Crystal & System & Method & Br–Ge internuclear separation for the bond holding it to the surface before the recoil is applied [Å] & Bader charge on the kicked Br atom before the kick [e] \\
\hline
Br-modified Ge(100) (1.6 Br atoms/nm² added to the clean p(2×2) buckled-dimer surface) & recoil ejection of Br from the surface, outward normal impulse on an outermost bromine atom bound to 1 surface germanium atom, 1.28 nm² simulation cell at 0 K & r2SCAN & 2.35 & -0.46 \\